Computed values

r²SCAN run on SrLaRu₂Si₂ [P4mm], neutral Ru antisite on the La site, supercell size: 24 atoms finished: density of states within about 0.4 eV of the Fermi level = 0.681 states/eV per atom
BEEF-vdW run on Pt4Se3S [Pm-3m] finished: elastic Debye temperature = 205.5 K